Ge–N bond cleavage in GeF3-NH2 (a cluster model of an oxidized germanium nitride surface) by HF in aqueous solution, microsolvated by 3 extra waters, 1 mol/L etchant, associative route / LC-ωPBE-D3(BJ)/SMD//B3LYP-D4 (remark: this method missed its lab check) / free energy of the pre-reaction complex with respect to the isolated reactants at 25 °C 31.2 kJ mol⁻¹ / G_rel of the 1st intermediate (adduct, T = 25 °C, referenced to separated reactants) -19.8 kJ mol⁻¹ / Gibbs free energy change from the isolated reactants to the second transition state (involving 2 H transfers) at 25 °C -18.3 kJ mol⁻¹ / relative free energy at 25 °C of the adduct formed as the second intermediate, with the sum of the isolated reactants set to zero -48.5 kJ mol⁻¹ / ΔG‡ for Ge-O bond formation via TS3 measured from the separated reactants at 25 °C -36.9 kJ mol⁻¹ / free energy of adduct intermediate IM3 with respect to the isolated reactants at 25 °C -97.6 kJ mol⁻¹
breaking of the Si–C bond in Si(OH)3-CH2Si(OH)3 (model cluster for SiC or SiCO) by aqueous HF, microsolvated by 3 extra waters, 1 mol/L etchant, associative route / LC-ωPBE-D3(BJ)/SMD//B3LYP-D4 (remark: this method missed its lab check) / free energy of the pre-reaction complex with respect to the isolated reactants at 25 °C 22.2 kJ mol⁻¹ / ΔG‡(TS1) vs. separated reactants (Si–F formation + H transfer, 25 °C) 75.4 kJ mol⁻¹ / free energy ΔG of the reaction intermediate referenced to infinitely separated reactants (adduct, 25 °C) 61.3 kJ mol⁻¹ / ΔG(25 °C) for separated reactants → TS2 (3 H transfers accompanying Si–C cleavage) 160.5 kJ mol⁻¹ / Gibbs free energy of the product complex relative to the separated reactants at 25 °C -76.8 kJ mol⁻¹